Simulation summary

| Compound | Case | Method | Remark | Result |
|---|---|---|---|---|
| 2H-aluminum nitride | aluminum–nitrogen divacancy (v(Al)–v(N)), N↑ − N↓ equivalent to 1 μB at q = -1 and 0 μB at q = -2 | DD-r2SCAN + one-dimensional multiphonon theory with HSE06 coupling | the carrier changes its orbital on the way; from an extrapolated curve; other routes probably dominate; such values missed their lab check badly, and real capture can be far faster | direct multiphonon capture cross-section at 300 K (hole capture at charge -2) 3.7e-21 cm² |
| α-cristobalite SiO2(101) with 4.9 single silanols per nm² | band of the O-H stretch of hydrogen-bonded OH bonded to Al and Si (one mode per cell) at the reacting site after the step Al-O-H* + HfCl4 → Al-O-HfCl3* + HCl (earlier: AlMe3 monomer binds at O-H and loses Me as CH4, then H2O replaces the grafted group's Me with OH, releasing CH4 (twice)), 1.6 nm² cell | r2SCAN+rVV10 | not checked against measurements; the product may have lower forms | infrared intensity (per cell, field normal to the surface) 240 km/mol |
| sapphire (aluminum oxide) | osmium-for-aluminum substitution, charge +2, spin 3/2, about C3 symmetry, nucleus: O with 3 Al at 1.90 to 2.07 Å and 1 Os at 1.91 Å, 1.91 Å from the atom with the most spin, mean of 3 alike | DD-PBE0 on HSE06 geometries | - | isotropic ¹⁷O hyperfine coupling a -4.88 MHz; axial ¹⁷O hyperfine coupling b (A∥ = a + 2b) 5.05 MHz; quadrupole coupling eQVzz/h of ¹⁷O -3.77 MHz; net spin on the atom (in its Voronoi cell) 0.170 electrons |
| clean Si(100)-p(2×2) buckled-dimer surface after addition of 5.1 Br atoms per nm² | recoil ejection of SiBr from the surface, entire SiBr fragment knocked perpendicularly away from the surface, initially held by 3 Si–Si bonds with its Si atom 2.10 Å lower than the highest atom, lateral cell area 1.18 nm², 0 K | r²SCAN | this method missed its lab check on differences between elements' cohesive energies | frozen-atom removal energy (to take neutral SiBr far away with every atom frozen) 6.10 eV |
| [Cr(C2O4)2(H2O)2]⁻(aq) | octahedral, quartet, ligand bound by 4 carboxyl O; ligand, in any protonation state: oxalate | B3LYP-D4/C-PCM with no outer waters | a structure keeps a stray imaginary mode | O-H bond length of the most positive H 0.973 Å; zero-point energy 273.1 kJ/mol; coordination number of Cr 6 |
| one adsorbed Zn atom at an A-type step (square, {100}-like step face) on Zn(0001) | - | transition-state theory on r2SCAN+rVV10 | this method missed its lab check on barriers; the prefactor is assumed, and may be tenfold off; only a scale, as the barrier is under 3 kT | rate per path of descending the step by a hop (250 °C) 8.7e+10 s⁻¹; rate per path of descending the step by a hop (400 °C) 1.4e+11 s⁻¹ |
| O interstitial near the amorphous Al2O3/amorphous SiO2 interface | 5.5 Å into the amorphous SiO2 from interface 1, bonded to 2 Si at charge +1, bonded to 2 Si at charge -2, Fermi level at the VBM of amorphous Al2O3, against O2 molecules | HSE | one site in one model; includes a wider rearrangement of the stack; the defect moves or rebonds away from this site; not converged with the cell's size; its depth differs with its charge; not checked against measurements | formation energy (charge -2) 4.13 eV |
| wurtzite gallium nitride | scandium–fluorine complex (Sc(Ga)–F(i)), N↑ − N↓ equivalent to 0 μB at q = +1 and 1 μB at q = 0 | r²SCAN | the same atoms are lower as another defect; one charge is never the lowest (negative U); one charge would lose its carrier to a band; from an extrapolated curve; such values missed their lab check | relaxation energy (charge +1, from the geometry of charge 0) 1.20 eV; relaxation energy (charge 0, from the geometry of charge +1) 3.48 eV |